compound	case	functional	remark	ΔEb(V 2p3/2) relative to the V site with bonds to O and 3 Cl in an isolated VOCl₃ molecule [eV]
gaseous triisopropoxooxovanadium (VO(OiPr)3)	V atom (bonded to 4 O), isolated molecule	HSE06 ΔSCF on r2SCAN+rVV10 geometries	its lab check passed, but lacked some of these elements; less sure for a transition metal in a compound	-1.92